First-principles data

Q: What does PBEsol give for a neutral vacant Zn site (site 2 of 4) in ordered Cd0.2Zn0.8O [Cm] (supercell size: 30 atoms) (remark: doubtful: the moment doesn't fit the electron count, so bands are partly filled on this k-mesh)?
A: The net spin magnetic moment per cell is 1.752 μ_B and the max. atomic spin moment m_s is 0.283 μ_B.

Task: estimate the PW91 result for a neutral vacant H site (4-fold site) in cotunnite-type calcium dihydride [Pnma] (supercell size: 24 atoms) (remark: doubtful).
Answer: net spin magnetic moment per cell 1 μ_B and max. atomic spin moment m_s 0.041 μ_B

Task: estimate the WC result for N on the O site (site 5 of 6) in Fe2CaSi4O12 [C2] (1 in every 24 substituted) (remark: not the ground state).
Answer: net spin magnetic moment per cell 19 μ_B and max. atomic spin moment m_s 4.043 μ_B

Task: estimate the PBE result for a neutral Ti antisite on the Ba site in barium titanium oxide [Pm] (supercell size: 30 atoms) (remark: doubtful: the moment doesn't fit the electron count, so bands are partly filled on this k-mesh).
Answer: net spin magnetic moment per cell 1.333 μ_B and max. atomic spin moment m_s 0.773 μ_B

Task: estimate the rev-vdW-DF2 result for In substituting for Ge in CdGe2I6 [P-3m1] (1 in 8) (remark: doubtful: the moment doesn't fit the electron count, so bands are partly filled on this k-mesh).
Answer: net spin magnetic moment per cell 0.556 μ_B and max. atomic spin moment m_s 0.155 μ_B

Task: estimate the PBE result for Sb on the Cd site in ordered Mg0.5Cd0.5Se [P3m1] (1 in every 9 substituted) (remark: doubtful: the moment doesn't fit the electron count, so bands are partly filled on this k-mesh).
Answer: net spin magnetic moment per cell 0.747 μ_B and max. atomic spin moment m_s 0.215 μ_B

Task: estimate the SCAN result for a neutral vacant O site (site 4 of 7) in K3B2Ta2NbO12 [Amm2] (supercell size: 40 atoms).
Answer: net spin magnetic moment per cell 2 μ_B and max. atomic spin moment m_s 0.552 μ_B

Task: estimate the PBEsol result for neutral H at an interstitial site in Si3CO8 [C2] (supercell size: 24 atoms).
Answer: net spin magnetic moment per cell 1 μ_B and max. atomic spin moment m_s 0.248 μ_B

Q: What does PBEsol give for Ag substituting for Cd in defect chalcopyrite CdAl2Se4 [I-4] (1 in 5) (remark: doubtful: the moment doesn't fit the electron count, so bands are partly filled on this k-mesh)?
A: The net spin magnetic moment per cell is 0.543 μ_B and the max. atomic spin moment m_s is 0.080 μ_B.

Task: estimate the PBE result for N substituting for O in ZrO2 [Ccce] (under -3.6% of biaxial strain in the (110) plane, 25% N).
Answer: net spin magnetic moment per cell 0.982 μ_B and max. atomic spin moment m_s 0.526 μ_B

Task: estimate the PBEsol result for O on the H site in ordered K0.5Rb0.5H [P4/mmm] (dopant: O, 12.5%) (remark: doubtful: the moment doesn't fit the electron count, so bands are partly filled on this k-mesh).
Answer: net spin magnetic moment per cell 0.677 μ_B and max. atomic spin moment m_s 0.230 μ_B

Task: estimate the PBE result for N substituting for O (site 2 of 3) in GeSi2O6 [C2] (16.7% N).
Answer: net spin magnetic moment per cell 1 μ_B and max. atomic spin moment m_s 0.304 μ_B